DFT results

Calculations on an ordered monolayer of the phosphonic acid C8H19O3P (R-PO(OH)2 → RPO3* + H2, R = octyl) on clean Ir(111) single-crystal surface (surface density 3.93 molecules per nm², 1 in each cell) with rev-vdW-DF2 (remark: this kind of calculation missed its lab check; such tilts were far too large) yield a chain tilt θ_t away from the perpendicular to the surface of 46 °. Calculations on an ordered monolayer of the amine C6H7N (R-NH2 → RNH2*, R = phenyl) on bare monoclinic ZrO2(001) (3.73 molecules per nm², 1 per cell) with rev-vdW-DF2 (remark: this kind of calculation missed its lab check; such tilts were far too large) yield a chain tilt θ_t away from the perpendicular to the surface of 36 °.